Within LC-ωPBE-D3(BJ)/SMD//B3LYP-D4, the reaction H2O + SiH3Cl → HCl + SiH3(OH) in aqueous solution (1 M undissociated species in pure water, implicit solvent only) (remark: checked against only a few measurements) is found to have a reaction Gibbs energy Δ_rG at 25 °C of 7.2 kJ mol⁻¹. Within ωB97M-V/C-PCM//B3LYP-D4, CH3COOH + SiF(OH)2(OSiH3) = SiF(OH)2(OC(O)(CH3)) + SiH3(OH) (aqueous, forward reaction) (1 M undissociated species in pure water, implicit solvent only) (remark: checked against only a few measurements) is found to have a reaction Gibbs energy Δ_rG at 25 °C of 32.2 kJ mol⁻¹. Within ωB97M-V/SMD//B3LYP-D4, the reaction H2O2 + SiH(SiH3)2(OSiH3) → H2O + SiH(SiH3)(OSiH3)2 in aqueous solution (1 M undissociated species in pure water, implicit solvent only) (remark: checked against only a few measurements) is found to have a reaction Gibbs energy Δ_rG at 25 °C of -528.1 kJ mol⁻¹ and a Δ_rE (electronic) of -543.8 kJ mol⁻¹. Within DLPNO-CCSD(T)/CBS//B3LYP-D4 plus ωB97M-V/SMD solvation, the reaction SiF3(OSiH3) + NH3 → SiF3(NH2) + SiH3(OH) in aqueous solution (1 M undissociated species in pure water, implicit solvent only) (remark: checked against only a few measurements) is found to have a reaction Gibbs energy Δ_rG at 25 °C of 37.2 kJ mol⁻¹. the reaction NH2OH + Si(OH)2(OSiH3)2 → Si(OH)2(ONH2)(OSiH3) + SiH3(OH) in aqueous solution (1 M undissociated species in pure water, implicit solvent only) was studied in DLPNO-CCSD(T)/CBS//B3LYP-D4 plus ωB97M-V/SMD solvation (remark: checked against only a few measurements), where its reaction Gibbs energy Δ_rG at 25 °C equals 20.8 kJ mol⁻¹. the reaction SiF3(NH2) + H2O → NH3 + SiF3(OH) in aqueous solution (1 M undissociated species in pure water, implicit solvent only) was studied in LC-ωPBE-D3(BJ)/SMD//B3LYP-D4 (remark: checked against only a few measurements), where its reaction Gibbs energy Δ_rG at 25 °C equals -27.1 kJ mol⁻¹. the aqueous reaction CH3C(O)OOH + Si(SiH3)2(OSiH3)2 → CH3COOH + Si(SiH3)(OSiH3)3 (undissociated molecules at 1 mol/L in pure water, no explicit solvent) was studied in DLPNO-CCSD(T)/CBS//B3LYP-D4 plus ωB97M-V/SMD solvation (remark: checked against only a few measurements), where its reaction Gibbs energy Δ_rG at 25 °C equals -558.9 kJ mol⁻¹. Within ωB97M-V/SMD//B3LYP-D4, the reaction of Si(CH3)3(OSi(OH)3) with HF in water to form SiF(CH3)3 and Si(OH)4 (1 M undissociated species in pure water, implicit solvent only) (remark: checked against only a few measurements; the continuum hydrates HF too weakly) is found to have a reaction Gibbs energy Δ_rG at 25 °C of -38.7 kJ mol⁻¹ and a Δ_rE (electronic) of -29.1 kJ mol⁻¹. the aqueous reaction H2O2 + H16Si10 (SMILES [SiH2]1[SiH]2[SiH2][SiH]3[SiH2][SiH]1[SiH2][SiH]([SiH2]2)[SiH2]3) → H2O + H16OSi10 (SMILES O1[SiH2][SiH]2[SiH2][SiH]3[SiH2][SiH]1[SiH2][SiH]([SiH2]2)[SiH2]3) (1 M undissociated species in pure water, implicit solvent only) was studied in ωB97M-V/C-PCM//B3LYP-D4 (remark: checked against only a few measurements), where its reaction Gibbs energy Δ_rG at 25 °C equals -465.5 kJ mol⁻¹. Within LC-ωPBE-D3(BJ)/SMD//B3LYP-D4, the conversion of HF + Si(OH)3(NHSi(OH)3) to Si(OH)3(NH2) + SiF(OH)3 in water (1 M undissociated species in pure water, implicit solvent only) (remark: checked against only a few measurements; the continuum hydrates HF too weakly) is found to have a reaction Gibbs energy Δ_rG at 25 °C of -70.8 kJ mol⁻¹. the reaction HF + Si(OH)2(NH2)(NHSiH3) → SiH3(NH2) + SiF(OH)2(NH2) in aqueous solution (1 M undissociated species in pure water, implicit solvent only) was studied in PBE0-D3(BJ)/SMD//B3LYP-D4 (remark: checked against only a few measurements; the continuum hydrates HF too weakly), where its reaction Gibbs energy Δ_rG at 25 °C equals -72.2 kJ mol⁻¹. Within ωB97M-V/SMD//B3LYP-D4, the reaction H2O + Ge(OH)2(GeH3)2 → GeH4 + Ge(OH)3(GeH3) in aqueous solution (1 M undissociated species in pure water, implicit solvent only) (remark: checked against only a few measurements) is found to have a reaction Gibbs energy Δ_rG at 25 °C of -26.6 kJ mol⁻¹ and a Δ_rE (electronic) of -6.7 kJ mol⁻¹. the aqueous reaction CH3C(O)OOH + Si(OH)(SiH3)2(SnH3) → CH3COOH + Si(OH)(SiH3)(SnH3)(OSiH3) (undissociated molecules at 1 mol/L in pure water, no explicit solvent) was studied in PBE0-D3(BJ)/SMD//B3LYP-D4 (remark: checked against only a few measurements), where its reaction Gibbs energy Δ_rG at 25 °C equals -487.8 kJ mol⁻¹. the aqueous reaction NH3 + Ga(OH)2(NHGa(OH)2(H2O))(H2O) → Ga(OH)2(NH2)(H2O) + Ga(OH)2(NH2)(H2O) (1 M undissociated species in pure water, implicit solvent only) was studied in ωB97M-V/C-PCM//B3LYP-D4 (remark: checked against only a few measurements), where its reaction Gibbs energy Δ_rG at 25 °C equals -42.9 kJ mol⁻¹. the reaction H2O + Si(GeH3)(OSiH3)3 → Si(OH)(OSiH3)3 + GeH4 in aqueous solution (1 M undissociated species in pure water, implicit solvent only) was studied in PBE0-D3(BJ)/SMD//B3LYP-D4 (remark: checked against only a few measurements), where its reaction Gibbs energy Δ_rG at 25 °C equals -95.1 kJ mol⁻¹. the reaction H2O2 + Ge(OH)2(SiH3)2 → H2O + Ge(OH)2(SiH3)(OSiH3) in aqueous solution (1 M undissociated species in pure water, implicit solvent only) was studied in r²SCAN-D4/SMD//B3LYP-D4 (remark: checked against only a few measurements), where its reaction Gibbs energy Δ_rG at 25 °C equals -448.8 kJ mol⁻¹. Within DLPNO-CCSD(T)/CBS//B3LYP-D4 plus ωB97M-V/SMD solvation, the reaction H2O2 + Si(OH)3(AsH2) → H2O + Si(OH)3(OAsH2) in aqueous solution (1 M undissociated species in pure water, implicit solvent only) (remark: checked against only a few measurements) is found to have a reaction Gibbs energy Δ_rG at 25 °C of -403.2 kJ mol⁻¹. Within r²SCAN-D4/SMD//B3LYP-D4, the aqueous reaction SiF3(NH2) + H3PO4 → NH3 + SiF3(OP(O)(OH)2) (undissociated molecules at 1 mol/L in pure water, no explicit solvent) (remark: checked against only a few measurements) is found to have a reaction Gibbs energy Δ_rG at 25 °C of -9.7 kJ mol⁻¹. Within PBE0-D3(BJ)/SMD//B3LYP-D4, the aqueous reaction Si(CH3)(OSiH3)3 + H2O → CH4 + Si(OH)(OSiH3)3 (undissociated molecules at 1 mol/L in pure water, no explicit solvent) (remark: checked against only a few measurements) is found to have a reaction Gibbs energy Δ_rG at 25 °C of -88.9 kJ mol⁻¹. Within LC-ωPBE-D3(BJ)/SMD//B3LYP-D4, the aqueous reaction H7F2N3Si3 (SMILES F[Si]1(F)N[SiH2]N[SiH2]N1) + H2O → SiF2(OH)(NHSiH2NHSiH2NH2) (1 M undissociated species in pure water, implicit solvent only) (remark: checked against only a few measurements) is found to have a reaction Gibbs energy Δ_rG at 25 °C of -24.6 kJ mol⁻¹. Within PBE0-D3(BJ)/SMD//B3LYP-D4, the conversion of HCl + V(O)(OH)2(OV(O)(OH)2) to V(O)Cl(OH)2 + V(O)(OH)3 in water (1 M undissociated species in pure water, implicit solvent only) (remark: checked against only a few measurements) is found to have a reaction Gibbs energy Δ_rG at 25 °C of -19.4 kJ mol⁻¹. Within DLPNO-CCSD(T)/CBS//B3LYP-D4 plus ωB97M-V/SMD solvation, the aqueous reaction CH3COOH + Si(OH)3(OB(OH)2) → B(OH)2(OC(O)(CH3)) + Si(OH)4 (undissociated molecules at 1 mol/L in pure water, no explicit solvent) (remark: checked against only a few measurements) is found to have a reaction Gibbs energy Δ_rG at 25 °C of 19.2 kJ mol⁻¹. Within ωB97M-V/SMD//B3LYP-D4, the aqueous reaction HF + H10N6Si4 (SMILES N1[SiH]2N[SiH]3N[SiH]1N[SiH](N2)N3) → H11FN6Si4 (SMILES N[SiH]1N[SiH]2N[SiH](F)N[SiH](N1)N2) (1 M undissociated species in pure water, implicit solvent only) (remark: checked against only a few measurements; the continuum hydrates HF too weakly) is found to have a reaction Gibbs energy Δ_rG at 25 °C of -136.7 kJ mol⁻¹ and a Δ_rE (electronic) of -163.1 kJ mol⁻¹. the aqueous reaction Si(OH)3(CH2NH2) + H2O → CH3(NH2) + Si(OH)4 (undissociated molecules at 1 mol/L in pure water, no explicit solvent) was studied in LC-ωPBE-D3(BJ)/SMD//B3LYP-D4 (remark: checked against only a few measurements), where its reaction Gibbs energy Δ_rG at 25 °C equals -113.5 kJ mol⁻¹. the aqueous reaction H3PO4 + Ga(OH)2(OGa(OH)2(H2O))(H2O) → P(O)(OH)2(OGa(OH)2(H2O)) + Ga(OH)3(H2O) (undissociated molecules at 1 mol/L in pure water, no explicit solvent) was studied in ωB97M-V/SMD//B3LYP-D4 (remark: checked against only a few measurements), where its reaction Gibbs energy Δ_rG at 25 °C equals 1.1 kJ mol⁻¹ and its Δ_rE (electronic) equals -0.1 kJ mol⁻¹. Within ωB97M-V/SMD//B3LYP-D4, the aqueous reaction H2O2 + GeH(OH)2(GeH3) → H2O + GeH(OH)2(OGeH3) (undissociated molecules at 1 mol/L in pure water, no explicit solvent) (remark: checked against only a few measurements) is found to have a reaction Gibbs energy Δ_rG at 25 °C of -373.8 kJ mol⁻¹ and a Δ_rE (electronic) of -387.8 kJ mol⁻¹. the reaction HF + GeH2(OH)(SiH3) → H2O + GeH2F(SiH3) in aqueous solution (1 M undissociated species in pure water, implicit solvent only) was studied in LC-ωPBE-D3(BJ)/SMD//B3LYP-D4 (remark: checked against only a few measurements; the continuum hydrates HF too weakly), where its reaction Gibbs energy Δ_rG at 25 °C equals -30.8 kJ mol⁻¹. Within r²SCAN-D4/SMD//B3LYP-D4, the aqueous reaction CH3C(O)OOH + GeH(SiH3)3 → CH3COOH + GeH(SiH3)2(OSiH3) (undissociated molecules at 1 mol/L in pure water, no explicit solvent) (remark: checked against only a few measurements) is found to have a reaction Gibbs energy Δ_rG at 25 °C of -394.1 kJ mol⁻¹. Within LC-ωPBE-D3(BJ)/SMD//B3LYP-D4, the reaction HF + Ga(OH)2(SbH2)(H2O) → GaF(OH)2(H2O) + SbH3 in aqueous solution (1 M undissociated species in pure water, implicit solvent only) (remark: checked against only a few measurements; the continuum hydrates HF too weakly) is found to have a reaction Gibbs energy Δ_rG at 25 °C of -42.5 kJ mol⁻¹. Within DLPNO-CCSD(T)/CBS//B3LYP-D4 plus ωB97M-V/SMD solvation, the aqueous reaction CH3C(O)OOH + SiH(OH)2(SiH3) → CH3COOH + Si(OH)3(SiH3) (undissociated molecules at 1 mol/L in pure water, no explicit solvent) (remark: checked against only a few measurements) is found to have a reaction Gibbs energy Δ_rG at 25 °C of -460.6 kJ mol⁻¹. the reaction H2O2 + Zr(OH)3(OZrF3) → ZrF3(OOH) + Zr(OH)4 in aqueous solution (1 M undissociated species in pure water, implicit solvent only) was studied in r²SCAN-D4/SMD//B3LYP-D4 (remark: checked against only a few measurements), where its reaction Gibbs energy Δ_rG at 25 °C equals 2.9 kJ mol⁻¹. the conversion of Ga(OH)2(OGa(OH)2(H2O))(H2O) into GaF(OH)2(H2O) and Ga(OH)3(H2O) by reaction with HF in water (1 M undissociated species in pure water, implicit solvent only) was studied in ωB97M-V/C-PCM//B3LYP-D4 (remark: checked against only a few measurements), where its reaction Gibbs energy Δ_rG at 25 °C equals 6.8 kJ mol⁻¹.